First-principles data

formula  case  functional  remark  result
amorphous InGaZnO₄ (a-InGaZnO₄)  O atom (neighbours In at 2.13 Å (which has 5 O), Ga at 2.17 Å (5 O), In at 2.21 Å (5 O), In at 2.25 Å (6 O); 2.35 Å from the defect) at an O vacancy (charge +2; the missing O was bonded to 3 In and 1 Zn; nearest metals In at 2.2 Å, In at 2.4 Å, Zn at 2.5 Å, In at 2.5 Å and Zn at 3.1 Å), 1 eV broadening, energies calibrated against the measured ZnO peak  r2SCAN with half a core hole  such values missed their lab check; a learned potential made the glass  O K-edge absorption onset at a cross section of 0.25 Mb 531.00 eV; center of gravity of the O K-edge absorption from 528 to 548 eV 538.17 eV; O K-edge XANES peak energy (peak 1 of 2) 532.8 eV; O K-edge photoabsorption peak location (no. 2 of 2) 538.7 eV
indium gallium oxide (amorphous, 1 In per 1 Ga)  O atom (neighbours Ga at 1.85 Å (which has 5 O), In at 2.01 Å (5 O), In at 2.25 Å (6 O)), melt-quench model no. 1, without defects, 1 eV smearing, energy calibration from the experimental ZnO peak position  r2SCAN with half a core hole  such values missed their lab check; a learned potential made the glass  O K-edge absorption onset at a cross section of 0.25 Mb 531.37 eV; center of gravity of the O K-edge absorption from 528 to 548 eV 538.76 eV; O K-edge XANES peak energy (peak 1 of 4) 536.3 eV; O K-edge photoabsorption peak location (no. 2 of 4) 538.5 eV; photon energy at the 3rd of 4 O K-edge absorption maxima 540.9 eV; E_peak (O K-edge XAS, peak 4 of 4) 546.5 eV
amorphous In-Ga-Zn oxide (In:Ga:Zn = 10:1:1)  O atom (neighbours Ga at 1.93 Å (which has 5 O), In at 2.09 Å (5 O), In at 2.13 Å (4 O), In at 2.50 Å (7 O)), defect-free, quenched sample 3, 1 eV broadening, energy scale calibrated to ZnO's measured peak  r2SCAN with half a core hole  such values missed their lab check; a learned potential made the glass  O K-edge absorption onset at a cross section of 0.25 Mb 531.75 eV; center of gravity of the O K-edge absorption from 528 to 548 eV 538.74 eV; O K-edge XANES peak energy (peak 1 of 2) 536.0 eV; O K-edge photoabsorption peak location (no. 2 of 2) 539.3 eV